Simulation summary

Task: estimate the r2SCAN meta-GGA result for tetragonal lead titanate [P4mm] (strained +1.5% in shear between [110] and [001]) (remark: without LO-TO splitting).
Answer: highest optical phonon frequency at Γ 741 1/cm
Experiment gives unstrained PbTiO3 (tetragonal, P4mm) a highest zone-centre phonon of 794 cm⁻¹ (single crystal, A1(LO3) mode, Raman).

Task: estimate the PET-OMat-S (machine-learned potential) result for MnCo [Pmma] (remark: without LO-TO splitting).
Answer: highest optical phonon frequency at Γ 293 1/cm

Task: estimate the GGA-PBEsol result for Ca2Rh3As [R-3m] (remark: without LO-TO splitting).
Answer: highest optical phonon frequency at Γ 276 1/cm

Task: estimate the r2SCAN meta-GGA result for ordered Cs0.5Rb0.5K2TeH [I4/mmm] (remark: without LO-TO splitting).
Answer: highest optical phonon frequency at Γ 881 1/cm